Σ57 (227)[1-10] symmetric tilt grain boundary in fcc Rh | r2SCAN | largest cavity radius, center to nearest nucleus 2.11 angstrom
the (43-71) twin boundary in WC-type TaN | r2SCAN (remark: a lower structure may exist) | largest cavity radius, center to nearest nucleus 2.18 angstrom
the Σ21 (541)[-111] symmetric tilt grain boundary in rock-salt TiN | r2SCAN | largest cavity radius, center to nearest nucleus 2.06 angstrom
the Σ29 (520)[001] symmetric tilt grain boundary in fluorite CoSi2 | r2SCAN (remark: may include another fault beside the boundary; a lower structure may exist) | largest cavity radius, center to nearest nucleus 2.42 angstrom
antiphase boundary on (0 0 1) with displacement vector 1/2[1 -1 0] in L12 Al3Sc | r2SCAN | radius of the largest sphere containing no nuclei 2.05 angstrom
(212) twin boundary in MoSi<sub>2</sub> with the C11b structure | r2SCAN | largest cavity radius, center to nearest nucleus 2.10 angstrom
asymmetric 61.9° grain boundary (1 -5 5)/(-7 -1 1) (Σ17) in CsCl-type RhAl | r2SCAN | radius of the largest sphere containing no nuclei 2.06 angstrom
the asymmetric 21.8° grain boundary (1 -5 3)/(1 -17 5) (Σ21) in CsCl-type NiAl | r2SCAN (remark: may depend on the cell's size) | radius of the largest sphere containing no nuclei 2.02 angstrom
the Σ3 (331)/(5 5 11)[1-10] asymmetric tilt grain boundary in fcc Ir | r2SCAN | largest cavity radius, center to nearest nucleus 2.08 angstrom
Σ7 (321)[-111] symmetric tilt grain boundary in fluorite NiSi2 | r2SCAN | largest cavity radius, center to nearest nucleus 2.37 angstrom
the asymmetric 48.9° grain boundary (1 -4 0)/(-10 -2 7) (Σ51) in CsCl-type RuAl | r2SCAN (remark: without spin, though a magnetic state lies lower) | radius of the largest sphere containing no nuclei 2.16 angstrom
Σ73 (11 5 0)[001] symmetric tilt grain boundary in bcc Mo | r2SCAN | largest cavity radius, center to nearest nucleus 2.16 angstrom
symmetric [1-210] tilt GB on the (10-13) plane in hcp Ru | r2SCAN | largest cavity radius, center to nearest nucleus 2.06 angstrom
asymmetric (1 1 -3)/(-1 2 0) grain boundary of C54 TiSi<sub>2</sub> with 96° misorientation, in the a<b<c setting | r2SCAN (remark: a lower structure may exist) | radius of the largest sphere containing no nuclei 2.20 angstrom
asymmetric 43.2° grain boundary (5 -8 4)/(-10 -2 1) (Σ35) in fcc Cu | r2SCAN | radius of the largest sphere containing no nuclei 2.03 angstrom
(102) twin boundary of MnP-structured NiSi | r2SCAN | largest cavity radius, center to nearest nucleus 2.14 angstrom